{"compound": "amorphous HfO2 and amorphous SiO2 between TiN(001) electrodes with 1.7 more O per nm²", "system": "O atom (bonded to 3 Hf at 1.98 to 2.45 Å; 2.7 Å from the defect's centre; 2.6 Å into the amorphous HfO2 from the electrode's outer plane) at a Ti vacancy (in the electrode's outer plane against the amorphous HfO2) in a stack", "method": "PBEsol ΔSCF on r2SCAN geometries", "remark": "atoms' shifts narrowly missed their lab check; one small model of the interface; the stack has a lower, rebuilt form", "O 1s core-level shift relative to the same atom in the defect-free structure [eV]": -0.07, "O 1s chemical shift due to initial-state effects, relative to the same atom in the defect-free system [eV]": -0.36, "O 1s ΔBE, final-state part (with defect minus without, same atom) [eV]": 0.29}
{"compound": "clean Ru(0001) surface", "system": "band of the Ru-O stretch of O bonded to Mo and Ru (mixed with the Mo-Cl stretch of Cl bonded to Mo; one mode per cell) at the reacting site after the step MoO2Cl2 → MoOCl2* + O*, slab model with a cell area of 1.0 nm²", "method": "DFT-PBEsol", "remark": "such values missed their lab check in r2SCAN+rVV10; the product may have lower forms", "wave number (harmonic) [1/cm]": 382}
{"compound": "the reaction WBr* → W* + Br* on Si-terminated tetragonal WSi2(112) precovered with 14.5 Si per nm²", "system": "1.24 nm² cell", "method": "harmonic transition-state theory on optB88-vdW//rev-vdW-DF2", "remark": "the same calculation in rev-vdW-DF2 missed its lab check on clean surfaces' barriers; the surface itself rearranges; the layer rearranges into a lower form than its reference; the barrier may be too high, as the path starts above the reactants' lowest state; the search may have missed a lower arrangement of the layer", "log10(k1/s⁻¹), forward step, T = 200 °C": 2.3, "log10(k1/s⁻¹), forward step, T = 300 °C": 4.0, "log10(k1/s⁻¹), forward step, T = 400 °C": 5.2}
{"compound": "Si(100)-2×1 saturated with coadsorbed OH and H (one pair per dimer, all OH on one side of the row)", "system": "reaction O-H* + O-SiH3* → (O)2SiH2* + H2 (later ligand exchange; following O-H* + SiH3(NiPr2) → O-SiH3* + HNiPr2; the grafted Si is bonded to one O of the surface), computational cell spanning 1.18 nm^2", "method": "r2SCAN+rVV10", "remark": "may be largely strain", "d_Si–O (newly formed bond, final state) [angstrom]": 1.65}
{"compound": "the gas-phase ligand exchange Ni(acac)2 + SiH3N(CH3)2 → Ni(N(CH3)2)(acac) + SiH3OC(CH3)(CHC(CH3)(O))", "system": "acac: acetylacetonate", "method": "ωB97M-V//ωB97X-D3(BJ)", "remark": "not checked against measurements; a ground state's spin is unsure; a far lower saddle may exist", "ΔHTS (T = 298 K, triplet, step 1/2, rel. to separated reactants) [kJ/mol]": 38.5}
{"compound": "surface-hydroxylated m-HfO2(-111) (2.3 OH_t and 2.3 OH_br per nm²)", "system": "Si atom (in C2H6ClSi; bonded to 2 C and Cl, and to O of the surface) of reacted SiMe2Cl2 (split into C2H6ClSi (on Hf and O) and Cl (on Hf)), adsorbed at a surface density of 0.76 × 10¹⁴ per cm²", "method": "PBEsol ΔSCF on r2SCAN+rVV10 geometries", "remark": "not checked against measurements; other products may be lower", "core-level Si 2p3/2 binding-energy shift (relative to Si bonded to 2 C and 2 Cl in gaseous SiMe2Cl2) [eV]": -1.44}
{"compound": "4H-silicon carbide", "system": "defect pair of aluminum replacing silicon and chlorine replacing carbon, 4H phase, S = 1/2 center at the C h site and Si k site, net charge -1 e, local symmetry close to C1", "method": "DD-PBE0 on HSE06 geometries", "summed spin population Σρ(Al) [electrons]": 0.00, "summed spin population Σρ(C) [electrons]": 0.30, "summed spin population Σρ(Cl) [electrons]": 0.02, "summed spin population Σρ(Si) [electrons]": 0.69}
{"compound": "α-quartz SiO2(10-10) with 7.6 vicinal silanols per nm²", "system": "Cl atom (bonded to Al; accepting an H bond from O; one of 2 alike) of intact adsorbed AlCl3, adsorbed at a surface density of 0.76 × 10¹⁴ per cm²", "method": "r2SCAN on r2SCAN+rVV10 geometries", "ground-state q_Bader(Cl) [e]": -0.79, "Bader charge on core-ionised Cl, counting the hole's positive charge [e]": 0.03, "screening electrons gained by the adsorbate with the core hole (Bader count, which overstates charge transfer)": 0.09}
{"compound": "SiH3CH3* → CH3* + SiH3* on Si/TaSi2(10-12) (Si-terminated substrate, 11.8 added Si/nm²)", "system": "periodic surface cell of 1.53 square nanometres", "method": "rev-vdW-DF2", "remark": "not checked against measurements", "reaction energy for separately adsorbed reactants and products [eV]": -1.11}
{"compound": "interstitial H in amorphous In-Mg oxide (In:Mg = 5:1)", "system": "charge -1, with H bonded to In at 1.82 Å, In at 2.06 Å, and 2.50 Å from the nearest O", "method": "DFT (r2SCAN)", "remark": "a learned potential made the glass; this method's wavenumbers just missed their lab check", "highest-frequency H vibrational mode (harmonic) [1/cm]": 1605, "H Bader charge [e]": -0.47}
{"compound": "amorphous multicomponent oxide with In, Ga and Zn cations in a mole ratio of 1:3:6", "system": "Ga atom (bonded to 4 O at 1.84 to 1.90 Å), defect-free quenched configuration #8", "method": "r2SCAN with semicore states", "remark": "such values missed their lab check; a learned potential made the glass", "⁷¹Ga C_Q [MHz]": 22.9}
{"compound": "wurtzite gallium(III) nitride", "space_group": "P63mc", "system": "defect pair of scandium replacing gallium and interstitial beryllium, charge +2, atom: N with 1 Be at 1.63 Å, 3 Ga at 2.02 to 2.03 Å and 1 Sc at 2.16 Å, 1.6 Å from the defect", "method": "r2SCAN ΔSCF", "remark": "such values missed their lab check", "N 1s core-level shift relative to the perfect crystal [eV]": 1.15, "N 1s initial-state CLS vs. defect-free bulk [eV]": 1.06, "final-state relaxation contribution to the N 1s BE shift from the perfect-lattice value [eV]": 0.09}
{"compound": "ligand redistribution Mo(CH2CHCH2)4(g) + Zn(C2H5)2(g) → Mo(CH2CHCH2)3(C2H5)(g) + Zn(CH2CHCH2)(C2H5)(g)", "method": "r2SCAN-D4//ωB97X-D3(BJ)", "remark": "not checked against measurements", "ΔH_rxn at 298 K [kJ/mol]": 42.7}
{"compound": "gas-phase dissociation SbCl2(NEt2)⁺ → SbCl(NEt2)⁺ + Cl", "method": "ωB97M-V//ωB97X-D3(BJ)", "remark": "not checked against measurements; the ion is at best metastable", "dissociation energy D_0 [eV]": 2.24}
{"compound": "one fluorine atom introduced into the amorphous Ta4N structure", "system": "in a single cell, highest saddle point of the easiest unbounded migration path, Ta neighbours at 2.11, 2.15, 2.25, 2.34 Å, ZPE-uncorrected", "method": "RPBE on rescaled r2SCAN geometries", "remark": "not checked against measurements; for H in metallic glasses such barriers are mostly above the measured ones; a learned potential made the glass", "activation energy for permeation per atom relative to F2 gas [eV]": -0.44, "Ea,diff [eV]": 2.41}
{"compound": "adsorbate-free RuO2(110)", "system": "ordered monolayer of the sulfonic acid C8H18O3S (R-SO3H → RSO3* + H*, R = octyl, H* on a surface anion), 5.1 molecules/nm², 2 per cell", "method": "BEEF-vdW on rev-vdW-DF2 geometries", "remark": "this kind of calculation missed its lab check; r2SCAN+rVV10's magnetism here may be an artefact; such changes were mostly too negative; not every molecule is bonded to the surface; protons moved, so the layer isn't quite the equation's product; without spin, though the layer may be magnetic", "change in work function after coating (Δφ) [eV]": -0.73}
{"compound": "HF2⁻ attack on the Si-Si bond of SiF3-SiH2PH2 in water (cluster model of P-doped silicon)", "system": "3 added explicit waters, c(etchant) = 1 mol/L, along the associative path", "method": "DLPNO-CCSD(T)/CBS//B3LYP-D4 plus ωB97M-V/SMD solvation", "remark": "this method missed its lab check; in ωB97M-V/SMD it lies below a neighboring minimum, so is no barrier from that side", "Gibbs energy ΔG of the 2-fold H-transfer transition state TS4 referenced to the separate reactants at 25 °C [kJ/mol]": 22.3}
{"compound": "pre-reaction complex of the gas-phase protolysis HfF4 + CH3CH(CH3)OH → Hf(CH3CH(CH3)O)F3 + HF", "system": "multiplicity: singlet", "method": "r2SCAN-D4//ωB97X-D3(BJ)", "remark": "not checked against measurements", "H − H(separated reactants) at 298 K [kJ/mol]": -93.0}
{"compound": "bare Ir(111)", "system": "ordered monolayer of the phosphonic acid C8H19O3P (R-PO(OH)2 → RPO3* + H2, R = octyl), 4.49 molecules per nm², 2 per cell", "method": "rev-vdW-DF2", "remark": "this kind of calculation missed its lab check", "film thickness from the topmost atom of the uncoated substrate to the topmost atom of the monolayer, ignoring hydrogen [angstrom]": 11.0}
{"compound": "subsurface interstitial N under the ferromagnetic Co(0001) surface", "system": "the most weakly bound atom of an adsorbed layer of 4.2 N atoms/nm² (2 per cell), with the others left on the surface, most stable site 2.15 to 4.3 Å deep", "method": "BEEF-vdW on rescaled rev-vdW-DF2 geometries", "remark": "the same calculation in rev-vdW-DF2 missed its lab check on pure metals", "energy relative to adsorbed N [eV]": 0.99}
{"compound": "O interstitial near the interfaces of ZrO2 on SiO2 on Si(001)", "system": "0.6 Å into the Si from interface 1, the upper (001) face of Si against SiO2, bonded to 2 Si at charge 0, Fermi level at the VBM of Si, against O2 molecules", "method": "DFT (r2SCAN)", "remark": "one site in one model; the defect moves or rebonds away from this site; not converged with the cell's size; not checked against measurements", "formation energy of the 0 charge state [eV]": -4.58}
{"compound": "cubic gallium(III) phosphide", "system": "defect pair of tellurium replacing phosphorus and interstitial hydrogen, charge 0, C3v symmetry, local vibrational mode: the highest of 2, mainly a stretch of Ga-H", "method": "HSE06 at r2SCAN's lattice", "remark": "the cell may be too small", "harmonic mode frequency ω (64-site supercell, Brillouin zone sampled at one point) [1/cm]": 1637}
{"compound": "H3PO4 attack on a Si(OH)3-OSiH3 cluster representing SiO2 with Si–O bond rupture in aqueous medium", "system": "associative path, 1 extra explicit water, 1 M etchant", "method": "ωB97M-V/SMD//B3LYP-D4", "remark": "this method missed its lab check", "gas-phase electronic energy component of the Gibbs free energy of activation at 25 °C [kJ/mol]": -36.2, "implicit solvation contribution to the free energy barrier at 25 °C [kJ/mol]": 43.9, "ZPE contribution to ΔG‡ at 25 °C [kJ/mol]": 7.6, "thermal enthalpy term ΔH‡_therm of the Gibbs energy of activation at 25 °C [kJ/mol]": -7.1, "contribution of the entropy of activation to ΔG‡ at 25 °C (−TΔS‡) [kJ/mol]": 68.7}
{"compound": "AlIr", "space_group": "Pm-3m", "system": "vacancy-mediated manganese diffusion, substitutional on the Ir site, paired with V_Ir", "method": "PBEsol on r2SCAN geometries", "remark": "not checked against measurements; an upper bound; activation energies built on it missed their lab check", "activation energy for migration in three dimensions [eV]": 4.63, "highest saddle-point energy for solute jumps, relative to the most stable solute–vacancy pair [eV]": 3.14}